DFT results

| formula | space group | case | method | remark | result |
|---|---|---|---|---|---|
| tin-containing Σ = 3 (112)[1-10] symmetrical tilt boundary in face-centred cubic Ir | - | on Ir sites, solute coverage 2.76 atoms/nm² | r2SCAN + Landauer transport | this method missed its lab check on pure metals' clean boundaries; may not be converged | ΔRA relative to the clean boundary 0.161 fΩ m²; RA product 0.735 fΩ m²; mean electron reflectance 59.5 %; conductance per area from the Landauer formula 0.8096 ×10¹⁵ S/m² |
| elementary step Al(CH3CH(CH2)CH3)(ads) → Al(ads) + CH3CH(CH2)CH3(ads) on the mixed Al/Ru-terminated RuAl(110) surface | - | - | optB88-vdW//rev-vdW-DF2 | the same calculation in rev-vdW-DF2 missed its lab check | forward barrier Ea,fwd, referenced to the adsorbed reactant 0.93 eV |
| hydroxylated monoclinic ZrO2(001), with 7.5 bridging OH per nm² | - | etch step HF(g) → F (on 1 Zr) + H (on 1 O) (HF splitting its H-F bond, starting over Zr and O), 1.07 nm² cell | r2SCAN+rVV10 | not checked against measurements | adsorption energy E_ads before reaction (negative = exothermic) -0.71 eV; energy change on forming the product from the separated reactants -1.57 eV |
| bare WC(0001), ending in W | - | ordered monolayer of the amine C4H11N (R-NH2 → RNH2*, R = butyl), 5.47 molecules per nm², 2 per cell | optB88-vdW on rev-vdW-DF2 geometries | not checked against measurements | per-molecule reaction energy ΔEr (from the uncoated surface and gaseous reactant, ΔEr < 0 favorable) -1.41 eV |
| amorphous phase of In-Ga-Zn-O with 1:4:1 cation stoichiometry | - | O atom (bonded to 1 In, 2 Ga and 1 Zn; 3.68 Å from the defect) at an O vacancy (charge +2; the missing O was bonded to 2 Ga and 1 Zn; nearest metals Ga at 2.0 Å, Ga at 2.3 Å, Ga at 2.6 Å, Zn at 2.7 Å and In at 3.4 Å) | DFT-r2SCAN | not checked against measurements; a learned potential made the glass; includes a lasting rearrangement of the glass; without the cell's charged background, about 0.2 eV higher per unit of positive charge; with the core hole its sign may differ | initial-state O 1s core-level binding energy shift relative to the O average in the defect-free film 0.01 eV; initial-state ΔBE(O 1s) vs. the same atom without the defect 0.05 eV |
| alpha-germanium | - | substitutional S adjacent to a lattice vacancy, at the measured lattice, charge -1, spin 1/2, about Cs symmetry, nucleus: Ge with 4 Ge at 2.46 to 2.53 Å, 2.53 Å from the atom with the most spin, mean of 2 alike | DD-PBE0 on HSE06 geometries | probably depends on the cell's size; sensitive to the k-mesh | Voronoi spin population of the atom 0.061 electrons |
| As-site-doped AlAs (F-43m) with 6.8×10²⁰ C atoms per cm³ (3.12% of that sublattice) | - | neutral dopants on a regular lattice, r2SCAN cell of the dopant-free crystal, SOC off | DFT-r2SCAN | not checked against measurements | number of free holes contributed by each dopant atom 1 |
| HZO (HfZrO4) | Pc | substitutional Si impurity at the Hf site adjacent to a substitutional W impurity at the Hf site, polar orthorhombic phase, Hf and Zr in alternate (001) planes, charge +1, spin 1/2, about C1 symmetry, nucleus: Si with 4 O at 1.64 to 1.69 Å, part of the defect, 4.15 Å from the atom with the most spin | r2SCAN on HSE06 geometries | - | Voronoi spin population of the atom 0.000 electrons |
| α-cristobalite SiO2(101) with 4.9 single silanols per nm² | - | O atom (in C6H16O4V; bonded to C and V; accepting an H bond from O; one of 2 alike) of the adsorbed product of the step O-VO(OiPr)2* + H2O → O-V(OH)2(OiPr)2* (earlier: VO(OiPr)3 binds at O-H and loses OiPr as iPrOH), coverage 0.61 per nm² | PBEsol ΔSCF on r2SCAN+rVV10 geometries | its lab check passed, but had no case like this; the product may have lower forms | EB(O 1s) (adsorbate-free surface E_vac = 0, calibrated to one experimental line) 537.44 eV; O 1s binding energy shift relative to the substrate peak -0.50 eV |
| fluorinated α-Al2O3(0001), with 10.2 F per nm² | - | ligand transfer F* + NbCl5 → Cl* + NbFCl4, which hands Cl to a top Al atom (originally bonded to 2 O and 2 F), 1.37 nm² cell | r2SCAN+rVV10 | the starting site has a lower form | r(Cl–Al) for the newly formed bond, product 2.06 Å |
| amorphous phase of In-Ga-Zn-O with 1:2:1 cation stoichiometry | - | O atom (bonded to 2 Ga and 1 Zn; 3.89 Å from the defect) at an O vacancy holding one H (charge +1; as H on metal; the missing O was bonded to 2 In, 1 Ga and 1 Zn; nearest metals Zn at 2.0 Å, In at 2.2 Å, In at 2.3 Å, Ga at 2.5 Å and In at 3.3 Å) | LAK on r2SCAN geometries | such values missed their lab check; a learned potential made the glass | ¹⁷O quadrupole coupling constant (C_Q) 4.50 MHz |
| initially bare GaAs(110), after adsorbing 11.8 Br per nm² | - | 1.35 nm² cell | r2SCAN+rVV10 | a rebuilt layer, which a real surface needn't reach; this method missed its lab check on level shifts | change in the vacuum level from the unmodified surface, with potentials aligned deep in the slab 0.74 eV |
| hexagonal gallium phosphide (GaP) | P63mc | wurtzite phase, under uniaxial tensile stress in the [0001] direction | DFT-r2SCAN | - | shortest Ga–P bond length at peak stress among bonds present in the unstrained crystal 2.37 Å; maximum Ga–P bond length at peak stress (bonds as defined in the unstrained crystal) 2.74 Å |
| C2H5–H bond-breaking step C2H6* → C2H5* + H* on Al-terminated D023-ZrAl3(110) | - | - | harmonic transition-state theory on optB88-vdW//rev-vdW-DF2 | the same calculation in rev-vdW-DF2 missed its lab check on barriers | log10 kf(200 °C) in s⁻¹ -1.9; log10 kf(300 °C) in s⁻¹ 0.4; log10 kf(400 °C) in s⁻¹ 2.0; log10(k_rev/s⁻¹) at 300 °C, per site at unit coverages 2.2; log10 of the probability of reaction per surface impingement from the gas at 300 °C -11.2 |
| wurtzite gallium nitride | - | substitutional Cd impurity at the Ga site adjacent to a substitutional F impurity at the N site, minimum-energy configuration at every charge state | DFT-HSE06 | not checked against measurements | ε(+1/-1) − E_VBM at ΔV/V = -1.5% (hydrostatic) 3.089 eV; ε(+1/-1) − E_VBM at ΔV/V = +1.5% (hydrostatic) 3.089 eV; CTL (+1/-1) referenced to the valence band edge, -2% in-plane biaxial strain on (001) 2.884 eV; ε(+1/-1) − E_VBM for the lowest-energy orientation under [100] uniaxial stress at -1% strain 3.016 eV; ε(+1/-1) − E_VBM for the lowest-energy orientation under [100] uniaxial stress at +1% strain 3.081 eV |
| reaction Ti(N(CH3)2)2Cl2* → Ti(N(CH3)2)Cl2* + N(CH3)2* on Al-terminated Al3Ti(110) precovered with 7.1 CH3 per nm² | - | simulation cell of 1.4 nm² in the surface plane | harmonic transition-state theory on rev-vdW-DF2 | this method missed its lab check on clean surfaces' barriers; the layer has a lower arrangement that the search missed; the layer rearranges into a higher form than its reference, and a lower one may exist; the search may have missed a lower arrangement of the layer; the layer is metastable; only an estimate, as no saddle converged; may be too fast, as any rise to the separated fragments isn't counted | log10(sr) at 300 °C, with sr the reactive sticking coefficient without blocking by the layer -31.5 |